Simulation summary

With r2SCAN + one-dimensional multiphonon theory with HSE06 coupling, we obtain for a Ti atom occupying a Hf lattice site next to a H interstitial in monoclinic HfO2 (spin state with total moment 0 μB for defect charge +1 and 1 μB for defect charge 0, metastable form of the defect at charge +1) (remark: other routes probably dominate; such values missed their lab check badly, and real capture can be far faster) an electron capture cross-section σn at 300 K via direct multiphonon emission, defect charge q = +1 before capture of 4.2e-15 cm². With r2SCAN+rVV10, we obtain for the band of the Hf-O stretch of OH bonded to Hf (mixed with the bend of OH bonded to Hf; the 3rd highest in wavenumber of 3 such; 2 modes per cell) at the reacting site before the step Hf-O-H* + ZnEt2 → Hf-O-ZnEt* + C2H6 (earlier: HfCl4 binds at O-H and loses Cl as HCl, then H2O replaces the grafted group's Cl with OH, releasing HCl (three times)) on alpha-cristobalite SiO2 (101) surface carrying 4.9 × 10¹⁴ single silanols/cm² (1.6 nm² supercell) (remark: not checked against measurements) an infrared intensity per cell for polarization perpendicular to the surface of 14 km/mol. With r2SCAN+rVV10, we obtain for antipolar o-HfO2 (Pbca) with 6.25% of cation sites occupied by La and 6.25% by Nb (epitaxially strained to the (001) plane of the polar phase at +2% biaxial strain, in its own lowest-energy orientation, single Hf28La2Nb2O64 SQS) an effective coordination number of La of 6.8, a mean bond length at La sites of 2.388 Å, an effective coordination number of Hf of 6.7, a mean bond length at Hf sites of 2.150 Å, an effective coordination number of Nb of 6.6 and a mean bond length at Nb sites of 2.064 Å. With rev-vdW-DF2, we obtain for the cyclic surface species cyclo[CH(SiI)CHCHCHCH] on the mixed silicon/titanium-terminated Ti5Si3(0001) face (remark: the program warned about an electronic state; some starts fell apart, so it may be short-lived) a d_Si–C of the adsorbed species of 1.95 Å and a longest C-C bond length in the adsorbate of 1.55 Å. With ωB97X-D3(BJ), we obtain for the gas-phase protolysis WHCp2Cl + HCl → WCp2Cl2 + H2 a distance between the W and H atoms of the reacting bond in the first reactant of 1.69 Å, a Mayer bond order of the reacting W-H bond in the first reactant of 0.88, a Hirshfeld atomic charge on tungsten in reactant 1 of 0.27 e, a length of the reacting H–Cl bond in the second reactant of 1.28 Å and a Mayer bond order of the reacting H-Cl bond in the second reactant of 0.99. With r2SCAN+rVV10//rev-vdW-DF2, we obtain for the reaction 1/2 [RuCl2(CO)3]2(g) + Zn(C2H5)2(g) → Ru(s) + ZnCl2(g) + C2H4(g) + C2H6(g) + 3 CO(g) (remark: this method missed its lab check, putting depositions too far uphill) an electronic energy change of the reaction, ΔE of 1.95 eV, a ΔG_rxn (200 °C, each gas at 1 bar) of -1.32 eV, a ΔG_rxn (300 °C, each gas at 1 bar) of -1.95 eV and a ΔG_rxn (400 °C, each gas at 1 bar) of -2.56 eV. With PBEsol, we obtain for the band of the bend of CH bonded to two C (mixed with the skeletal bend at C bonded to two C and Si; the 8th highest in wavenumber of 9 such; one mode per cell) at the reacting site after the step O-H* + SiPh(OMe)3 → O-SiPh(OMe)2* + MeOH on hydroxylated α-Al2O3(0001), with 15.3 bridging OH per nm² (1.4 nm² cell) (remark: not checked against measurements; the product may have lower forms) an infrared intensity per cell for polarization perpendicular to the surface of 17 km/mol. With r2SCAN, we obtain for Ru segregated at the Σ7 (321)[-111] symmetric tilt grain boundary in fcc Rh (solute at the Rh site with the most free volume, 1 atom per 0.81 nm²) (remark: this method missed its lab check) a segregation energy relative to a substitutional site in bulk Rh (negative = favorable segregation) of 0.09 eV. With transition-state theory on HSE06-D3(BJ)//r2SCAN+rVV10 with a CCSD(T) cluster correction, we obtain for the etch step (*Si)3Si(CH3) + HF(g) → (*Si)2SiF(CH3) + *SiH (HF breaking the Si-Si back bond) on hydrogen-terminated silicon (111) with one Si-H bond per top-layer atom (1.15 nm² supercell) (remark: r2SCAN+rVV10 missed its lab check on barriers; a lower path may exist) a common logarithm of the rate in s⁻¹ per empty site for crossing the barrier from the gas at 1 Torr and 25 °C of -33.7, a common logarithm of the rate in s⁻¹ per empty site for crossing the barrier from the gas at 1 Torr and 250 °C of -18.0, a common logarithm of the rate in s⁻¹ per empty site for crossing the barrier from the gas at 1 Torr and 600 °C of -9.5 and a log10 k (k in s⁻¹, reaction from the adsorbed state, 25 °C) of -26.7. With r2SCAN ΔSCF, we obtain for an O atom (neighbours Zn at 1.96 Å (which has 4 O), In at 2.28 Å (5 O), In at 2.30 Å (6 O), In at 2.31 Å (3 O); 3.04 Å from the defect) at an O vacancy with one H 3.0 Å away (charge -1; as H on metal; the missing O was bonded to 2 In and 1 Zn; the metals nearest to the vacant site are In at 1.4 Å, In at 2.4 Å, Zn at 2.6 Å, Ga at 3.1 Å and In at 3.7 Å) in amorphous InGaZnO4 of low density (4.75 g/cm³) (remark: not checked against measurements; a learned potential made the glass; metals trap two of the electrons, and in HSE06 such forms are almost never as stable as charge +1; without the cell's charged background, about 0.2 eV higher per unit of positive charge) an O 1s BE shift vs. mean O BE of the defect-free film of -0.84 eV. Calculations on Al(C2H5)2I adsorbed on Al/Cu-terminated η2-CuAl(001) (axes b < c < a) with rev-vdW-DF2 yield a smallest bond length between Al of the adsorbate and Cu of the surface of 2.38 Å, a shortest bond from adsorbate Al to surface Al of 2.70 Å, a smallest bond length between C of the adsorbate and Al of the surface of 2.24 Å, a smallest bond length between I of the adsorbate and Al of the surface of 2.78 Å, a largest Al-C bond length inside the adsorbate of 2.16 Å and a longest C-C bond length in the adsorbate of 1.54 Å. With PBEsol ΔSCF on r2SCAN+rVV10 geometries, we obtain for an N atom (bonded to 2 C and W, and to Si of the surface; one of 2 alike) of intact adsorbed W(NtBu)2(NMe2)2 on bare NiSi(010), in the setting Pnma, whose b is the shortest axis (coverage 0.44 per nm²) (remark: not checked against measurements; the thin slab distorts; the surface is metastable, as it has a lower form; partly dissociated, with a bond stretched by over 18%) a core-level N 1s binding-energy shift (relative to N bonded to 2 C and W in gaseous W(NtBu)2(NMe2)2, after adding the adsorbate-free surface's work function) of 0.56 eV. Calculations on near-interface N_O plus H in an a-HfO2/a-In3GaZn2O8 stack (2.6 Å deep in a-In3GaZn2O8, measured from interface 1) with r2SCAN (remark: one site in one model; shallow levels aren't counted; the passivant doesn't stay bonded at the defect; a nearby site is lower; a lower state of another sort isn't counted; includes a wider rearrangement of the stack; a more oxidized form may be more stable) yield a lowest-formation-energy charge state with the Fermi level at the valence band edge of amorphous In3GaZn2O8 of 6 e and a stable charge state with the Fermi level at the conduction band minimum of a-In3GaZn2O8 of 0.00 e. With rev-vdW-DF2, we obtain for the dissociation of adsorbed HCOOH into adsorbed HCOO and H on N(CH3)2-precovered Mo(321) (3.6 N(CH3)2 per nm²) (1.11 nm² surface supercell) (remark: not checked against measurements) an energy change of the surface reaction, each species adsorbed on its own of -1.44 eV. Calculations on NH2 adsorption on the bare tetragonal-phase SrTiO3(001) slab, TiO2 termination (not dissociated, surface concentration 0.83E14 cm-2) with r2SCAN+rVV10 (remark: the real surface's reconstruction is left out) yield a net Bader charge of the adsorbate of -0.07 e, an adsorbate-induced shift of the vacuum level of -0.37 eV and an absolute value of the Hirshfeld magnetic moment on the adsorbate of 0.74 μ_B. With RPBE on rescaled r2SCAN geometries, we obtain for one chlorine atom introduced into the amorphous Ta50Si20N30 structure (in one cell, at the most stable site, with nearby atoms Ta 2.48, Ta 2.48, Ta 2.55, N 2.75, N 2.78, N 2.81, Ta 2.89, Ta 3.04 Å away, without zero-point energy) (remark: not checked against measurements; a site's energy may be too low, if the glass itself settled; a most stable site has a host atom moved to another place, and a lower one may have been missed; a learned potential made the glass) a lowest site solution energy per atom referenced to gaseous Cl2 of 0.57 eV. With HSE06, we obtain for a near-interface Ge dangling bond with three O back-bonds at GeO2/Ge(001) (3.7 Å into the amorphous GeO2 from interface 2, total charge 0, reaction: Ge• + H2O → Ge-OH + H) (remark: one path at one site in one model; the released atom ends up bonded, not free; the reactants have a lower arrangement; not checked against measurements) an initial-state energy relative to the isolated neutral dangling bond and gas-phase H2O of -0.10 eV. Calculations on an In atom occupying a Ga lattice site next to an O interstitial in beta-Ga2O3 (C2/m) (charge -2, on the O site with 3 Ga at 1.84 to 1.94 Å and the Ga site with 6 O at 1.94 to 2.07 Å, atom: O with 2 Ga at 1.93 to 1.95 Å, 1 In at 2.16 Å and 2 O at 2.40 to 2.46 Å, part of the defect) with r2SCAN yield a ground-state partial charge on oxygen from Bader analysis of -1.32 e. Calculations on the recoil ejection of Ti from the surface of initially bare TiN(100), with N replaced by 2 O at 11.2 per nm² (Ti atom 0.44 Å below the topmost atom, with 5 Ti-O bonds to the surface, 11.6 eV recoil along the outward surface normal, 0.71 nm² cell, 0 K, single trajectory) with r2SCAN molecular dynamics yield an elevation of Ti relative to its starting height at an elapsed time of 90.08 fs of 3.55 Å, an elevation of Ti relative to its starting height at an elapsed time of 118.15 fs of 4.02 Å and an elevation of Ti relative to its starting height at an elapsed time of 157.45 fs of 4.53 Å. With ωB97M-V/C-PCM//B3LYP-D4, we obtain for the aqueous cleavage of the Ge-O bond of Ge(OGeH3)2(OH)-OGeH3 (a cluster model of GeO2) by F⁻ (3 further explicit waters, etchant at 1 mol/L, associative path) (remark: this method missed its lab check) a Gibbs free energy of the product complex relative to the separated reactants at 25 °C of 8.0 kJ/mol. With HSE06, we obtain for a Ni atom occupying a Ta lattice site in LiNbO3-type LiTaO3 (remark: a further charge may be stable; the carriers may be the host's own; a charge may not be stable; this method missed its lab check) a most positive stable charge state of 3 e. Calculations on a Ru atom (in C10H9Ru; bonded to 10 C, and to Pt of the surface) of the adsorbed product of the step RuCp2 → C10H9Ru* + H* (RuCp2 dissociates at a C-H bond of a ring) on p(2×2)-O/Pt(111) (0.25 ML, fcc hollow) (coverage 0.94 × 10¹⁴ cm⁻²) with r2SCAN+rVV10 (remark: the program warned about the relaxation's electronic state; the product may have lower forms) yield a Ru-C bond length (min) of 2.15 Å, a longest Ru–C bond of 2.33 Å, an adsorbate–surface Ru–Pt bond length of 2.94 Å and a height along the surface normal, measured from the adsorbate-free slab's topmost heavy atom of 2.1 Å.